| Crystal | Symmetry | Case | Functional | Remark | Result |
|---|---|---|---|---|---|
| AlCu$_{3}$Ag$_{4}$ | R3m | substitutional palladium impurity at the silver site (site 1 of 4), 1 in 16 | DFT (PBEsol) | - | substitution energy -0.42 eV |
| SrRu2P2 | I4/mmm | Cu substituting for Ru, 1 in 10 | r2SCAN+rVV10 | - | density of states within about 0.4 eV of the Fermi level 0.351 states/eV per atom |
| (110)-oriented Ni$_{2}$Ti$_{3}$ surface | P4/mmm | 4.2 Å film | r2SCAN+rVV10 | - | surface energy 1.98 J/m² |
| TiSnS3Se | Pm | sheet, 2 layers | rev-vdW-DF2 | doubtful | ionization potential 6.37 eV |
| BiSb$_{3}$S$_{3}$Te$_{3}$ | Pm | - | mTASK | - | mean electron mass 0.20 electron masses |
| (101)-oriented Ru$_{5}$V$_{4}$Sc surface | P4/mmm | 11.8 Å film | PET-OMAD-S (machine-learned potential) | - | surface energy 2.71 J/m² |
| SnSi$_{5}$C$_{6}$ | R3 | - | DFT (PBEsol) | - | elastic constant C13 60.64 GPa; elastic constant C33 487.8 GPa; elastic constant C44 130.7 GPa; Poisson's ratio (Hill average) 0.189; Vickers hardness (empirical estimate) 24.21 GPa |
| HfSnPt2Se8 | P2/m | V substituting for Hf, 1 in 4 | HSE06+D3(BJ) | - | computed widest gap near the Fermi level 0.476 eV; largest spin moment on one atom 1.948 μB |
| (110)-oriented RhW surface | P4/mmm | 5.8 Å film | DFT (r2SCAN) | - | mean distance to the nearest neighbour 2.684 Å; distance between the film's outermost nuclei 3.734 Å; shortest distance between two atoms 2.677 Å |
| (110)-oriented ordered RuGe$_{0.2}$Si$_{0.8}$ surface | P4/mmm | 6.2 Å film | DFT (r2SCAN) | - | mean distance to the nearest neighbour 2.479 Å; distance between the film's outermost nuclei 4.774 Å; shortest distance between two atoms 2.447 Å |
| PbFe$_{3}$Ba$_{4}$O$_{12}$ | Im$\bar{3}$m | substitutional lanthanum impurity at the barium site, 1 in 8 | DFT (PBEsol) | doubtful | spin polarisation near the Fermi level -50.65 % |
| CaCdI4 | C2/m | - | HSE06+D3 | - | computed smallest direct gap 3.376 eV |
| TiSnO$_{3}$ | Pm | substitutional silver impurity at the tin site, 1 in 6 | DFT (PBEsol) | - | substitution energy 2.41 eV |
| Al$_{4}$Cu$_{2}$Rh | Cmmm | - | r2SCAN+D3(BJ)-ATM | - | density of states within about 0.4 eV of the Fermi level 0.220 states/eV per atom |
| YLaGeSe | R3m | substitutional silicon impurity at the germanium site, 1 in 7 | r2SCAN+SOC | doubtful: the average over energy may be far from the value at the Fermi level itself, and can even change the other way | density of states within about 0.4 eV of the Fermi level 0.263 states/eV per atom |
| kesterite SnZnCu$_{2}$S$_{4}$ | - | - | DFT (LDA) | - | computed gap between filled and empty levels 0.184 eV |